DFT results

Compound, Space group, Case, Functional, Remark, Result
single Cu adatom on Ru-substituted Ta(110) (Ru in 1/4 of the top layer), -, -, transition-state theory on RPBE with r²SCAN+rVV10's prefactor, not checked against measurements; the added element's arrangement is assumed, site-to-site jump frequency per path along the easiest direction at 25 °C 720000 s⁻¹; site-to-site jump frequency per path along the easiest direction at 100 °C 1.4e+07 s⁻¹; site-to-site jump frequency per path along the easiest direction at 250 °C 4.1e+08 s⁻¹; site-to-site jump frequency per path along the easiest direction at 400 °C 2.6e+09 s⁻¹
the gas-phase dissociative ionization e⁻ + IrCl3Br → IrCl2Br + Cl⁺ + 2 e⁻, -, -, ωB97M-V//ωB97X-D3(BJ), not checked against measurements; a ground state's spin is unsure, thermochemical onset at 0 K 15.04 eV
wurtzite Al0.67Sc0.33N with La on 8.33% of the cation sites, -, "(0001) film at -3% biaxial strain, one quasi-random Al28Sc16La4N48 cell", r²SCAN+rVV10, -, average Bader charge per Al atom 2.49 e; average Bader charge per Sc atom 1.86 e; average Bader charge per La atom 1.78 e; average Bader charge per N atom -2.22 e
monoclinic HfO2, P21/c, "Si on Hf's site, in its lowest form at each charge", DFT-r2SCAN, the supercell may bias an open shell's anisotropy; not checked against measurements, "lowest of the three principal elastic dipole components, charge +1, Fermi level pinned to the VBM (positive = lattice dilation) -14.8 eV; intermediate principal value of the elastic dipole tensor (positive = expansive) for charge state +1, Fermi level at the VBM -6.5 eV; largest principal elastic dipole component, q = +1, Fermi level referenced to and set at the VBM (positive sign for lattice dilation) 0.2 eV"